crystal, theory, remark, result
TiN(110)–1L-α-In2Se3 (octahedral In down) interface, r2SCAN+rVV10, the sheet didn't stay whole, unrelaxed work of separation 3.008 J/m²; spacing 2.39 Å; work function of the contact 3.062 eV; change of vacuum level on adding the sheet 1.499 eV
VNi2Ga on a Ge(001) substrate, r2SCAN meta-GGA, -, interface energy 0.72 J/m²
P63/mmc Sm(0001) on I4122 CdAs2(100), r2SCAN+rVV10, this method failed a lab check: work of separation, work of separation 5.15 J/m²
AlGaN2(100) [wurtzite (11-20)] with an AlInP2(112) [zincblende (110)] overlayer, r2SCAN+rVV10, -, work of separation 1.50 J/m²; shortest distance across 1.81 Å; interface dipole 0.45 eV
ZrMo2 on a H-terminated diamond(001) substrate, r2SCAN meta-GGA, -, interface energy 2.62 J/m²
amorphous P0.6Hf0.4O1.67N0.42 on GaN, r2SCAN meta-GGA, a learned potential made the glass, insulator density 4.317 g/cm³; insulator's optical permittivity 2.827
SiO2/SiGe3, r2SCAN with hybrid band edges, a learned potential made the glass; this method failed its lab check, electron barrier 3.938 eV; hole barrier 5.075 eV
La2O2S(01-11) on a monoclinic BiVO4(11-1) substrate, r2SCAN+rVV10 with HSE06 band edges, -, valence offset (film less substrate) 0.80 eV; conduction offset (film less substrate) 1.74 eV